a free-standing (100) slab of polar orthorhombic (Pca21) Hf0.5Zr0.5O2 with 6 cation layers (c is the polar axis, cation planes alternate between Hf and Zr, in-plane strain -1.5% (biaxial), nothing adsorbed) was studied in r²SCAN+rVV10 (remark: not checked against measurements), where its film-center polar displacement along the bulk polar direction divided by the bulk polar displacement equals 84 %, its magnitude of the in-plane relative cation–anion displacement in the middle of the slab equals 0.263 Å and its cation off-centering with respect to the anion sublattice in the middle of the film, toward the positive face equals 0.005 Å.
Within r²SCAN+rVV10, a free-standing (111) slab of polar orthorhombic (Pca21) HfO2 with 4 cation layers (spontaneous polarization along c, (1×2) supercell, 1 O²⁻/90 Å² shifted from the − face to the + face) (remark: not checked against measurements) is found to have a film-center polar displacement along the bulk polar direction divided by the bulk polar displacement of 99 %, a magnitude of the in-plane relative cation–anion displacement in the middle of the slab of 0.223 Å and a cation off-centering with respect to the anion sublattice in the middle of the film, toward the positive face of 0.178 Å.